First-principles data

wurtzite ZnO containing 50 at.% magnesium relative to total cations, (0001) film, -1% epitaxial strain, one Zn24Mg24O48 SQS supercell by r2SCAN+rVV10 -> mean Bader charge of Zn 1.27 e, mean Bader charge of Mg 1.73 e, mean Bader charge of O -1.50 e
reduced-density amorphous InGaZnO4 (ρ = 4.75 g cm⁻³), In atom (with a share of the trapped electrons; neighbours O at 2.06, 2.13 and 2.22 Å; nearest metal Zn at 2.92 Å; 5.11 Å from the defect) at interstitial H (charge -1; as a hydroxyl; nearest metals Zn at 2.3 Å, In at 2.6 Å, In at 2.7 Å, In at 2.8 Å and Ga at 2.9 Å) by r2SCAN (remark: such values missed their lab check, which had only other elements; a learned potential made the glass; metals trap two of the electrons, and in HSE06 such forms are almost never as stable as charge +1; includes a lasting rearrangement of the glass) -> quadrupole coupling C_Q of ¹¹⁵In 245 MHz, field-gradient asymmetry η 0.71
P21/c ZrO2 with 6.25% of the cations replaced by Sc, charge-balanced by O vacancies at 1.56% site concentration, lattice-matched to the polar phase's (001) plane under +3% biaxial strain, own minimum-energy orientation, cation disorder from a single Zr30Sc2O63 SQS by HSE06 on r2SCAN+rVV10 geometries (remark: not checked against measurements) -> highest filled level relative to the polar Pca21 film's (aligned at the anions) 0.04 eV, lowest empty level relative to the polar Pca21 film's (aligned at the anions) 0.06 eV
reaction HMe-amd* → Me-amd* + H* on Si-terminated NiSi2(111), HMe-amd: N,N'-dimethylacetamidine, Me-amd: N,N'-dimethylacetamidinate by r2SCAN+rVV10//rev-vdW-DF2 (remark: the same calculation in rev-vdW-DF2 missed its lab check) -> activation barrier from the adsorbed reactant 0.79 eV, energy of the transition state relative to the gas-phase reactant -0.84 eV